DFT results

PBEsol on HSE06 bands + SOC run on CaMoN2 (space group P63/mmc) finished: 300 K electron mobility averaged over x, y and z = 164.2 cm2/V·s, mobility of electrons within the basal plane at T = 300 K = 245.6 cm2/V·s, c-axis component of the electron mobility tensor at 300 K = 1.643 cm2/V·s, direction-averaged hole drift mobility at 300 K = 812.9 cm2/V·s, hole mobility within the (001) plane at 300 K = 1075 cm2/V·s, hole mobility along the c axis at 300 K = 289.3 cm2/V·s
PBEsol on HSE06 bands + SOC run on hexagonal Li2Sr2PAs (space group P-6m2) finished: 300 K electron mobility averaged over x, y and z = 50.70 cm2/V·s, mobility of electrons within the basal plane at T = 300 K = 61.05 cm2/V·s, c-axis component of the electron mobility tensor at 300 K = 29.99 cm2/V·s, direction-averaged hole drift mobility at 300 K = 72.00 cm2/V·s, hole mobility within the (001) plane at 300 K = 80.62 cm2/V·s, hole mobility along the c axis at 300 K = 54.78 cm2/V·s
PBEsol on HSE06 bands + SOC run on trigonal SrMg2As2 (space group P-3m1) finished: 300 K electron mobility averaged over x, y and z = 81.09 cm2/V·s, mobility of electrons within the basal plane at T = 300 K = 107.9 cm2/V·s, c-axis component of the electron mobility tensor at 300 K = 27.49 cm2/V·s, direction-averaged hole drift mobility at 300 K = 73.05 cm2/V·s, hole mobility within the (001) plane at 300 K = 76.83 cm2/V·s, hole mobility along the c axis at 300 K = 65.48 cm2/V·s
PBEsol on HSE06 bands + SOC run on Ca2STe (space group R3m) finished: 300 K electron mobility averaged over x, y and z = 82.05 cm2/V·s, mobility of electrons within the basal plane at T = 300 K = 76.40 cm2/V·s, c-axis component of the electron mobility tensor at 300 K = 93.34 cm2/V·s
PBEsol on HSE06 bands + SOC run on tetragonal GeS2 (space group I-42d), under uniaxial strain of +1.2% in the [110] direction finished: 300 K electron mobility averaged over x, y and z = 15.38 cm2/V·s, μn (∥ stress, 300 K) = 12.96 cm2/V·s, average electron mobility perpendicular to the stress at 300 K = 16.58 cm2/V·s, direction-averaged hole drift mobility at 300 K = 33.53 cm2/V·s, hole mobility along the stress direction at 300 K = 28.79 cm2/V·s, mean hole mobility transverse to the applied stress at 300 K = 35.90 cm2/V·s
PBEsol on HSE06 bands + SOC run on half-Heusler ZrRuTe, under uniaxial strain of +2.4% in the [111] direction finished: 300 K electron mobility averaged over x, y and z = 173.8 cm2/V·s, μn (∥ stress, 300 K) = 221.5 cm2/V·s, average electron mobility perpendicular to the stress at 300 K = 149.9 cm2/V·s, direction-averaged hole drift mobility at 300 K = 158.0 cm2/V·s, hole mobility along the stress direction at 300 K = 89.43 cm2/V·s, mean hole mobility transverse to the applied stress at 300 K = 192.2 cm2/V·s
PBEsol on HSE06 bands + SOC run on cubic TiAuIn (space group F-43m) finished: 300 K electron mobility averaged over x, y and z = 259.9 cm2/V·s
PBEsol on HSE06 bands + SOC run on tetragonal BAl2P2As (space group I-4m2) finished: 300 K electron mobility averaged over x, y and z = 421.2 cm2/V·s, mobility of electrons within the basal plane at T = 300 K = 586.1 cm2/V·s, c-axis component of the electron mobility tensor at 300 K = 91.24 cm2/V·s, direction-averaged hole drift mobility at 300 K = 416.0 cm2/V·s, hole mobility within the (001) plane at 300 K = 434.6 cm2/V·s, hole mobility along the c axis at 300 K = 378.6 cm2/V·s
PBEsol on HSE06 bands + SOC run on trigonal NaInSe2 (space group P-3m1) finished: 300 K electron mobility averaged over x, y and z = 391.8 cm2/V·s, mobility of electrons within the basal plane at T = 300 K = 422.2 cm2/V·s, c-axis component of the electron mobility tensor at 300 K = 331.0 cm2/V·s, direction-averaged hole drift mobility at 300 K = 14.32 cm2/V·s, hole mobility within the (001) plane at 300 K = 20.09 cm2/V·s, hole mobility along the c axis at 300 K = 2.795 cm2/V·s
PBEsol on HSE06 bands + SOC run on tetragonal CdZnS2 (space group P-4m2) finished: 300 K electron mobility averaged over x, y and z = 409.0 cm2/V·s, mobility of electrons within the basal plane at T = 300 K = 408.1 cm2/V·s, c-axis component of the electron mobility tensor at 300 K = 410.9 cm2/V·s, μn (∥ stress, 300 K) = 410.9 cm2/V·s, average electron mobility perpendicular to the stress at 300 K = 408.1 cm2/V·s, direction-averaged hole drift mobility at 300 K = 42.30 cm2/V·s
PBEsol on HSE06 bands + SOC run on monoclinic Zn2ZrO4 (space group C2/m) finished: 300 K electron mobility averaged over x, y and z = 130.2 cm2/V·s
PBEsol on HSE06 bands + SOC run on tetragonal BaHfN2 (space group I-42d) finished: 300 K electron mobility averaged over x, y and z = 99.75 cm2/V·s, mobility of electrons within the basal plane at T = 300 K = 101.8 cm2/V·s, c-axis component of the electron mobility tensor at 300 K = 95.61 cm2/V·s
PBEsol on HSE06 bands + SOC run on orthorhombic ScGaAlN3 (space group Imm2), -2% equibiaxial strain in (001) finished: 300 K electron mobility averaged over x, y and z = 204.0 cm2/V·s, average electron mobility in the strained plane at 300 K = 143.4 cm2/V·s, mobility of electrons along the normal to the strained plane at T = 300 K = 325.1 cm2/V·s, direction-averaged hole drift mobility at 300 K = 132.3 cm2/V·s, mean mobility of holes parallel to the strained plane at 300 K = 152.5 cm2/V·s, component of the hole mobility tensor normal to the strained plane at 300 K = 91.92 cm2/V·s
PBEsol on HSE06 bands + SOC run on GaAlSb2 (space group R3m), +1.2% biaxial strain in the (0001) plane finished: 300 K electron mobility averaged over x, y and z = 11850 cm2/V·s, average electron mobility in the strained plane at 300 K = 12640 cm2/V·s, mobility of electrons along the normal to the strained plane at T = 300 K = 10270 cm2/V·s, direction-averaged hole drift mobility at 300 K = 852.0 cm2/V·s, mean mobility of holes parallel to the strained plane at 300 K = 422.9 cm2/V·s, component of the hole mobility tensor normal to the strained plane at 300 K = 1710 cm2/V·s [experimental value: Al0.5Ga0.5Sb (alloy, F-43m): electron mobility 119 cm²/(V s) (film, 4.1e+17 carriers per cm³, 300 K, Hall mobility, n-type, Te-doped, in the dark)]
PBEsol on HSE06 bands + SOC run on tetragonal MgZnO2 (space group P4/mmm), under uniaxial strain of -0.5% in the [110] direction finished: 300 K electron mobility averaged over x, y and z = 317.8 cm2/V·s, μn (∥ stress, 300 K) = 323.1 cm2/V·s, average electron mobility perpendicular to the stress at 300 K = 315.1 cm2/V·s
PBEsol on HSE06 bands + SOC run on tetragonal InGaN2 (space group P-4m2), -1% equibiaxial strain in (100) finished: 300 K electron mobility averaged over x, y and z = 3018 cm2/V·s, average electron mobility in the strained plane at 300 K = 2918 cm2/V·s, mobility of electrons along the normal to the strained plane at T = 300 K = 3218 cm2/V·s, direction-averaged hole drift mobility at 300 K = 179.0 cm2/V·s, mean mobility of holes parallel to the strained plane at 300 K = 249.8 cm2/V·s, component of the hole mobility tensor normal to the strained plane at 300 K = 37.56 cm2/V·s
PBEsol on HSE06 bands + SOC run on rhombohedral LiBiS2 (space group R-3m), -0.75% equibiaxial strain in (0001) finished: 300 K electron mobility averaged over x, y and z = 71.69 cm2/V·s, average electron mobility in the strained plane at 300 K = 95.50 cm2/V·s, mobility of electrons along the normal to the strained plane at T = 300 K = 24.07 cm2/V·s, direction-averaged hole drift mobility at 300 K = 24.73 cm2/V·s, mean mobility of holes parallel to the strained plane at 300 K = 18.63 cm2/V·s, component of the hole mobility tensor normal to the strained plane at 300 K = 36.93 cm2/V·s
PBEsol on HSE06 bands + SOC run on tetragonal Ge3Si (space group P-4m2), under uniaxial strain of -1.5% in the [001] direction (remark: doubtful) finished: 300 K electron mobility averaged over x, y and z = 1811 cm2/V·s, μn (∥ stress, 300 K) = 520.0 cm2/V·s, average electron mobility perpendicular to the stress at 300 K = 2457 cm2/V·s, direction-averaged hole drift mobility at 300 K = 4302 cm2/V·s, hole mobility along the stress direction at 300 K = 6501 cm2/V·s, mean hole mobility transverse to the applied stress at 300 K = 3203 cm2/V·s [experimental value: Si0.25Ge0.75 (alloy, Fd-3m): electron mobility 370 cm²/(V s) (2.9e+16 carriers per cm³)]
PBEsol on HSE06 bands + SOC run on rhombohedral Al2PSb (space group R3m) finished: 300 K electron mobility averaged over x, y and z = 910.6 cm2/V·s, mobility of electrons within the basal plane at T = 300 K = 1008 cm2/V·s, c-axis component of the electron mobility tensor at 300 K = 716.0 cm2/V·s
PBEsol on HSE06 bands + SOC run on rhombohedral AlBN2 (space group R3m), at 1.5 GPa finished: 300 K electron mobility averaged over x, y and z = 270.9 cm2/V·s, mobility of electrons within the basal plane at T = 300 K = 225.7 cm2/V·s, c-axis component of the electron mobility tensor at 300 K = 361.4 cm2/V·s, direction-averaged hole drift mobility at 300 K = 40.81 cm2/V·s, hole mobility within the (001) plane at 300 K = 55.30 cm2/V·s, hole mobility along the c axis at 300 K = 11.84 cm2/V·s
PBEsol on HSE06 bands + SOC run on cubic NaLiTe (space group F-43m) finished: 300 K electron mobility averaged over x, y and z = 103.4 cm2/V·s
PBEsol on HSE06 bands + SOC run on hexagonal AgAlO2 (space group P63/mmc), +3.38% shear deformation between [11-20] and [0001] finished: 300 K electron mobility averaged over x, y and z = 100.7 cm2/V·s
PBEsol on HSE06 bands + SOC run on Mg3HgS4 (space group P-43m), -1.5% uniaxial strain along [001] finished: 300 K electron mobility averaged over x, y and z = 195.1 cm2/V·s, μn (∥ stress, 300 K) = 193.5 cm2/V·s, average electron mobility perpendicular to the stress at 300 K = 195.9 cm2/V·s
PBEsol on HSE06 bands + SOC run on rhombohedral InAlPAs (space group R3m), +1% equibiaxial strain in (0001) finished: 300 K electron mobility averaged over x, y and z = 2589 cm2/V·s, average electron mobility in the strained plane at 300 K = 2738 cm2/V·s, mobility of electrons along the normal to the strained plane at T = 300 K = 2290 cm2/V·s, direction-averaged hole drift mobility at 300 K = 127.1 cm2/V·s, mean mobility of holes parallel to the strained plane at 300 K = 115.7 cm2/V·s